Calculated properties

We ran r2SCAN on triclinic AuIn3O6 [#2] and found that its shear modulus μ is 62 GPa and its Young modulus is 166 GPa. When orthorhombic SrZn2O3 [#71] is calculated with Boltzmann equation in r²SCAN, the coherence fraction κC/(κP + κC) at room temperature from r2SCAN BTE calculations is 9.70 %, the r2SCAN Boltzmann-transport lattice thermal conductivity anisotropy (highest/lowest direction) at room temperature is 1.22, the r2SCAN BTE phonon thermal conductivity κph in the direction of poorest heat conduction at room temperature is 4.11 W/m-K, the mean fractional phonon linewidth at room temperature from r²SCAN Boltzmann transport calculations is 4.99 %, the lattice thermal conductivity (κxx + κyy + κzz)/3 at room temperature (r2SCAN, BTE) is 4.55 W/m-K and the direction-averaged κL (r2SCAN, 300 K, 20 nm grains) is 2.62 W/m-K. When tetragonal AgGa5S8 [#81] is calculated with r²SCAN, on the structure from HSE06, the ion-clamped dielectric constant from the r2SCAN meta-GGA is 6.01. When rhombohedral Bi3AsS3 [#160] is calculated with r2SCAN, the shear modulus μ is 17 GPa and the Young modulus is 43 GPa. We ran HSE06 on rhombohedral CdBe3S4 [#160] and found that its calculated minimum direct energy gap is 3.05 eV. We ran r²SCANh on β-Ga2Se3 [Cc] and found that its optical dielectric constant is 6.56, its lowest optical phonon frequency at Γ is 56 cm^-1 and its frequency of the highest optical mode at the Γ point (LO–TO splitting included) is 304 cm^-1. In experiments on Ga2Se3 (phase not stated), the electronic permittivity is 8.9. When trigonal BaBi2O6 [#162] is calculated with r²SCAN+rVV10, the lattice contribution to the thermal conductivity along a at room temperature (Boltzmann transport, r2SCAN functional) is 4.89 W/m-K, the component of the lattice thermal conductivity tensor along b at room temperature (DFT-r2SCAN, BTE) is 4.89 W/m-K, the lattice thermal conductivity κL in the c direction at room temperature from the phonon BTE with the r2SCAN functional is 2.80 W/m-K, the thermal-conductivity-weighted median phonon mean free path at room temperature from r2SCAN BTE calculations is 20.4 nm, the isotope-pure κph at room temperature, averaged over directions (BTE, r2SCAN) is 4.20 W/m-K and the proportion of heat-carrying phonon scattering due to four-phonon interactions in an r2SCAN BTE calculation at room temperature is 6.2 %. We ran r²SCAN+rVV10 on orthorhombic Sr5Bi2Sb2 [#64] and found that its calculated minimum direct energy gap is 0.50 eV. We ran r2SCAN on monoclinic BaSb2 [#11] and found that its theoretical density is 5.82 g/cm3, its energy relative to competing phases is -2 meV atom⁻¹, its crystal binding energy relative to isolated atoms is 3.27 eV per atom and its electronic DOS g(EF) is 0.07 per eV per atom. We ran Boltzmann equation in the hybrid HSE06 on byströmite (magnesium antimonate) (temperature: 300) and found that its average κL at room temperature (HSE06, BTE) is 28.71 W/m-K, its HSE06 Boltzmann-transport lattice thermal conductivity κl along the poorest-conducting direction at room temperature is 26.98 W/m-K, its ratio of largest to smallest principal lattice thermal conductivity at room temperature from the phonon Boltzmann equation at the HSE06 level is 1.19, its mean relative phonon linewidth at room temperature (BTE, HSE06) is 0.74 % and its relative coherence contribution to the lattice thermal conductivity at room temperature (BTE, HSE06) is 0.98 %. When cubic Li2Pt3Ge [#212] is calculated with r2SCAN, the current spin polarization (I_maj − I_min)/(I_maj + I_min) is 0.00 %, the lowest Drude plasma frequency in any crystal direction is 3.72 eV, the maximum directional plasma frequency ωp,max is 3.72 eV, the resistivity × mean free path (ρλ) is 18.8 10⁻¹⁶ Ω m², the resistivity × electron MFP, best axis is 18.8 10⁻¹⁶ Ω m² and the resistivity–mean free path product along the least favorable axis is 18.8 10⁻¹⁶ Ω m². When tetragonal Cu2InAlSe4 [#82] is calculated with r2SCAN, the total magnetic moment per atom is 0.0 μB per atom. When tetragonal Cd2TeSe [#115] is calculated with r²SCAN+rVV10, the theoretical density is 5.71 g/cm3, the energy relative to competing phases is 15 meV atom⁻¹ and the crystal binding energy relative to isolated atoms is 2.57 eV per atom. We ran r2SCAN on the (311) surface of CoBe2 [Fd-3m] and found that its surface energy per unit area is 2.7 J m-2. When tetragonal AgCu2SbS4 [#121] is calculated with r2SCAN, the theoretical density is 4.83 g/cm3, the energy relative to competing phases is 18 meV atom⁻¹ and the crystal binding energy relative to isolated atoms is 3.39 eV per atom. When monoclinic AgCd2GaTe4 [#8] (temperature: 300, grain: 20, mass of: Te, mass: 79.0) is calculated with Boltzmann equation in r²SCAN+rVV10, with Te's mass set to 79, the mean relative phonon linewidth at room temperature (BTE, r2SCAN, one element's mass changed) is 3.50 %, the coherence fraction κC/(κP + κC) at room temperature from r2SCAN BTE calculations with one element's mass modified is 6.00 %, the r2SCAN BTE 4ph share of heat-carrying phonon scattering at room temperature with mass substitution on one element is 31.0 % and the phonon MFP at 50% κL accumulation at room temperature from the r2SCAN BTE with the atomic mass of one element modified is 34.3 nm.